Calculated properties

Compound & Theory & Remark & Result \\
\hline
MoSe$_2$(0001) (P6$_3$/mmc) deposited on La$_2$O$_3$(0001) (P-3m1) & r2SCAN+rVV10 & - & interfacial work of separation 0.363 J/m2; shortest interfacial contact distance 3.16 Å; interface dipole (ID) 0.0504 eV \\
YScO$_3$(001) (Pnma) deposited on Ba$_2$NF(10-14) (R-3m) & r2SCAN+rVV10 & - & interfacial work of separation 0.900 J/m2; shortest interfacial contact distance 2.26 Å; interface dipole (ID) 1.74 eV \\
BaMg$_2$Sb$_2$(10-11) (P-3m1) deposited on BaSiN$_2$(010) (Cmce) & r2SCAN+rVV10 & - & interfacial work of separation 0.744 J/m2; shortest interfacial contact distance 2.22 Å; interface dipole (ID) 2.35 eV \\
Bi$_2$GeTe$_4$(0001) (R-3m) deposited on RbAgO(110) (I4/mmm) & r2SCAN+rVV10 & - & interfacial work of separation 0.303 J/m2; shortest interfacial contact distance 3.40 Å; interface dipole (ID) 1.17 eV \\
PrH$_2$(111) (Fm-3m) deposited on PrSF(001) (P4/nmm) & r2SCAN+rVV10 & this method failed a lab check: work of separation & interfacial work of separation 1.10 J/m2 \\
Al(100) (Fm-3m) deposited on HfMo$_2$(111) (Fd-3m), coincidence cell 4 & r2SCAN+rVV10 & - & interfacial work of separation 4.52 J/m2; shortest interfacial contact distance 2.61 Å; contact potential difference (CPD) -0.358 eV \\
CoSi(100) (P2$_1$3) deposited on BaTiO$_3$(100) (Amm2) & r2SCAN+rVV10 & this method failed a lab check: work of separation & interfacial work of separation 1.49 J/m2 \\
Ti$_2$GaC(0001) (P6$_3$/mmc) deposited on TaO$_2$(110) (P4$_2$/mnm) & r2SCAN+rVV10 & - & interfacial work of separation 3.56 J/m2; shortest interfacial contact distance 1.87 Å; contact potential difference (CPD) 0.566 eV \\